DFT results

crystal	case	functional	remark	result
O interstitial near the o-Hf0.5Zr0.5O2(100)/a-SiO2 interface	3.0 Å into the orthorhombic Hf0.5Zr0.5O2 from interface 2, bonded to 1 Hf + 2 Zr at charge +1, bonded to 1 Hf + 2 Zr at charge -2	DFT-HSE06	one site in one model; a metastable level; the defect moves or rebonds away from this site; its depth differs with its charge; this method missed its lab check	thermodynamic transition level (0/-1) with respect to the valence band maximum of orthorhombic Hf0.5Zr0.5O2 3.06 eV; adiabatic (0/-1) trap level below the orthorhombic Hf0.5Zr0.5O2 conduction band 2.51 eV; (0/-1) charge transition level above the a-SiO2 VBM 3.45 eV; separation between the amorphous SiO2 conduction-band edge and the 0/-1 trap level, E_C − E_t 4.03 eV; thermodynamic transition level (-1/-2) with respect to the valence band maximum of orthorhombic Hf0.5Zr0.5O2 1.76 eV; adiabatic (-1/-2) trap level below the orthorhombic Hf0.5Zr0.5O2 conduction band 3.80 eV
V_O near the orthorhombic Hf0.5Zr0.5O2(100)/amorphous Al2O3 interface	at a depth of 2.3 Å in amorphous Al2O3 from interface 1, 3-fold coordinated by Al	HISS	one site in one model; a lower structure may be missing; the same calculation in HSE06 missed its lab check	thermodynamic transition level (+2/0) with respect to the valence band maximum of orthorhombic Hf0.5Zr0.5O2 4.83 eV